Compound	Symmetry	Case	Functional	Volume [Å3/atom]
TiNi₂Al	Fm-3m, #225	-	MACE-MPA-0 (machine-learned potential)	13
MgCd2ZnTe4	Cm	-	PBE	34
Zr₃N₂O₃	Cmcm, #63	+1% [001] uniaxial strain	PET-OMAD-S (machine-learned potential)	14
InAl₂P₃	P3m1, #156	-	AM05	22